[HSE] cubic CaMgAl4 (F-43m), Y substitutional on Ca, 1 out of 8 (remark: doubtful): electronic DOS in a window of about ±0.4 eV centered on the Fermi energy = 0.462 states/eV per atom
[HISS] monoclinic Ga3AlN3As (Cm): electronic DOS in a window of about ±0.4 eV centered on the Fermi energy = 0.007 states/eV per atom
[TM] hexagonal Sc3Pd2PtSn3 (P-6): electronic DOS in a window of about ±0.4 eV centered on the Fermi energy = 0.395 states/eV per atom
[r²SCAN] rhombohedral Sc4IrNi2 (R-3m): electronic DOS in a window of about ±0.4 eV centered on the Fermi energy = 0.533 states/eV per atom
[optB88-vdW] TaSiTe (P4/nmm), Br substituting for Te, 1 in 8: electronic DOS in a window of about ±0.4 eV centered on the Fermi energy = 0.478 states/eV per atom
[HSE] cubic Ba4SrSn3O12 (Im-3m), neutral interstitial Ba, supercell size: 40 atoms: electronic DOS in a window of about ±0.4 eV centered on the Fermi energy = 0.476 states/eV per atom
[HISS] Hf3Zr3TiN7 (I4mm), P substituting for N (site 5 of 7), 14.3% P: electronic DOS in a window of about ±0.4 eV centered on the Fermi energy = 0.260 states/eV per atom
[rMS-RPBEl] triclinic In6As5Sb (P-1), neutral Li interstitial defect, supercell size: 24 atoms: electronic DOS in a window of about ±0.4 eV centered on the Fermi energy = 0.417 states/eV per atom
[HSE] full-Heusler MnCo2Si: electronic DOS in a window of about ±0.4 eV centered on the Fermi energy = 0.269 states/eV per atom, spin polarization around the Fermi energy = 30.20 %, largest atomic spin magnetic moment = 3.460 μB; vs measured: ordered moment 3.57 μB (Heusler, for Mn)
[HSE] triclinic Zr2Ni2P3 (P-1), Pt substitutional on Ni (site 1 of 2), 1 out of 8: electronic DOS in a window of about ±0.4 eV centered on the Fermi energy = 0.299 states/eV per atom
[r²SCAN] La2Pd5Ge2 (P4/mmm), neutral La vacancy (12-fold site), 36-atom cell: electronic DOS in a window of about ±0.4 eV centered on the Fermi energy = 0.508 states/eV per atom
[HSE] orthorhombic TiNbW4N6 (Pmm2), neutral Ti monovacancy, supercell size: 48 atoms: electronic DOS in a window of about ±0.4 eV centered on the Fermi energy = 0.279 states/eV per atom
[GGA-PBEsol] tetragonal Sr4LiHgPd8Sb6 (I-42m): electronic DOS in a window of about ±0.4 eV centered on the Fermi energy = 0.432 states/eV per atom, enthalpy of mixing ΔH_mix from the P-4m2 end members Sr2LiPd4Sb3 and Sr2HgPd4Sb3 = -2.690 meV per atom
[GGA-PBEsol] Mo15Si2Sb10 (C2/m), far pair: electronic DOS in a window of about ±0.4 eV centered on the Fermi energy = 0.572 states/eV per atom, pair interaction energy E_int (negative values indicate attraction) = -0.094 eV
[GGA-PBEsol] monoclinic SrCuZn3 (C2/c), K substitutional on Sr, 1 out of 6: electronic DOS in a window of about ±0.4 eV centered on the Fermi energy = 0.496 states/eV per atom
[LDA] WMoRu6 (P-3m1): electronic DOS in a window of about ±0.4 eV centered on the Fermi energy = 0.979 states/eV per atom
[HSE] hexagonal CaMg6La (P-6m2): electronic DOS in a window of about ±0.4 eV centered on the Fermi energy = 0.605 states/eV per atom
[BEEF-vdW] monoclinic Mo2SnSe6 (Cm), neutral Se-on-Mo antisite (site 2 of 2), supercell size: 27 atoms (remark: doubtful: the cells may differ in a second way, such as a distortion that only some of them made, so their differences needn't come from the stated change): electronic DOS in a window of about ±0.4 eV centered on the Fermi energy = 0.338 states/eV per atom
[HSE] tetragonal La8Ge5Sn (I-4): electronic DOS in a window of about ±0.4 eV centered on the Fermi energy = 0.314 states/eV per atom
[GGA-PBEsol] Sc2AlSe (R-3m): electronic DOS in a window of about ±0.4 eV centered on the Fermi energy = 0.436 states/eV per atom
[r2SCAN+rVV10] monoclinic SrCa2LaIr (P2/m), Fe substitutional on Ir, 1 out of 6: electronic DOS in a window of about ±0.4 eV centered on the Fermi energy = 0.707 states/eV per atom, spin polarization around the Fermi energy = -2.63 %, largest atomic spin magnetic moment = 2.825 μB
[LDA] rhombohedral Pb2CGe (R3m), N substitutional on C, with 14.3% nitrogen: electronic DOS in a window of about ±0.4 eV centered on the Fermi energy = 0.248 states/eV per atom
[HISS] orthorhombic CaCuSi2 (Cmcm): electronic DOS in a window of about ±0.4 eV centered on the Fermi energy = 0.210 states/eV per atom
[HSE] orthorhombic La5PdCu2 (Fmmm), neutral La-on-Cu antisite, supercell size: 32 atoms: electronic DOS in a window of about ±0.4 eV centered on the Fermi energy = 0.886 states/eV per atom
[mBEEF] tetragonal dihafnium silicide (I4/mcm): electronic DOS in a window of about ±0.4 eV centered on the Fermi energy = 0.454 states/eV per atom
[GGA-PBEsol] trigonal Ba3Au2Zn2P4 (P-3m1): electronic DOS in a window of about ±0.4 eV centered on the Fermi energy = 0.202 states/eV per atom
[GGA-PBEsol] orthorhombic La3Mn4Sn4 (Immm) (remark: not the ground state): electronic DOS in a window of about ±0.4 eV centered on the Fermi energy = 1.020 states/eV per atom, spin polarization around the Fermi energy = -45.91 %, largest atomic spin magnetic moment = 3.488 μB
[r²SCAN] orthorhombic Fe4Co2Pt5Ni5 (Amm2), neutral Co-on-Ni antisite (site 4 of 4), supercell size: 32 atoms: electronic DOS in a window of about ±0.4 eV centered on the Fermi energy = 0.591 states/eV per atom, spin polarization around the Fermi energy = -46.18 %, total magnetization of the cell = 44.53 μB, largest atomic spin magnetic moment = 3.325 μB
[HSE] monoclinic Pd3Te4 (C2/m): electronic DOS in a window of about ±0.4 eV centered on the Fermi energy = 0.422 states/eV per atom
[BEEF-vdW] monoclinic CoAgCu (C2/m), neutral Cu-on-Co antisite, supercell size: 36 atoms: electronic DOS in a window of about ±0.4 eV centered on the Fermi energy = 0.744 states/eV per atom, spin polarization around the Fermi energy = -54.38 %, total magnetization of the cell = 17.24 μB, largest atomic spin magnetic moment = 1.622 μB
[GGA-PBEsol] ScHfRhZn (P4mm), Li substituting for Zn, 1 in 8: electronic DOS in a window of about ±0.4 eV centered on the Fermi energy = 0.723 states/eV per atom
[GAM] tetragonal Sc4CNO2 (I4/mmm), Y substitutional on Sc (next to 1 C, 1 N and 4 O), 1 out of 16: electronic DOS in a window of about ±0.4 eV centered on the Fermi energy = 0.216 states/eV per atom